With DFT-r2SCAN, we obtain for interstitial W in monoclinic HfO2 in P21/c (remark: the spin is unsure; a lower state may be missing) a number of unpaired electrons per defect of charge +6 of 0.0, a number of unpaired electrons per defect of charge +5 of 1, a number of unpaired electrons per defect of charge +3 of 1, a number of unpaired electrons per defect of charge +2 of 0.0, a number of unpaired electrons per defect of charge +1 of 1 and a number of unpaired electrons per defect of charge 0 of 0.0. Calculations on Cr on Sc's site in cubic Sc2O3 in Ia-3 (on the 8a site with 6 O neighbours at a mean 2.12 Å) with DFT-r2SCAN yield a number of unpaired electrons per defect of charge +3 of 0.0, a number of unpaired electrons per defect of charge +2 of 1, a number of unpaired electrons per defect of charge +1 of 2, a number of unpaired electrons per defect of charge 0 of 3, a number of unpaired electrons per defect of charge -1 of 4 and a local magnetic moment on the Cr atom in charge state +2, within its PAW sphere of 1.11 μB. Calculations on Cr in an interstitial position in trigonal Te in P3₁21, trigonal with r2SCAN+rVV10 (remark: a lower state may be missing) yield a number of unpaired electrons per defect of charge +2 of 4, a number of unpaired electrons per defect of charge +1 of 5, a number of unpaired electrons per defect of charge 0 of 4, a local magnetic moment on the Cr atom in charge state +2, within its PAW sphere of 3.34 μB, a local magnetic moment on the Cr atom in charge state +1, within its PAW sphere of 3.55 μB and a local magnetic moment on the Cr atom in charge state 0, within its PAW sphere of 3.33 μB. With r2SCAN+rVV10, we obtain for La incorporated on the Mo sublattice in 2H-MoS₂ in P6₃/mmc, hexagonal (remark: the spin is unsure) a number of unpaired electrons per defect of charge 0 of 1, a number of unpaired electrons per defect of charge -2 of 1, a number of unpaired electrons per defect of charge -3 of 0.0, a local magnetic moment on the La atom in charge state 0, within its PAW sphere of 0.04 μB and a local magnetic moment on the La atom in charge state -2, within its PAW sphere of 0.06 μB. Calculations on interstitial Co in bixbyite In2O3 in Ia-3 with DFT-r2SCAN (remark: a lower state may be missing) yield a number of unpaired electrons per defect of charge +4 of 1, a number of unpaired electrons per defect of charge +3 of 0.0, a number of unpaired electrons per defect of charge +2 of 3, a number of unpaired electrons per defect of charge +1 of 2, a local magnetic moment on the Co atom in charge state +4, within its PAW sphere of 0.91 μB and a local magnetic moment on the Co atom in charge state +2, within its PAW sphere of 2.57 μB.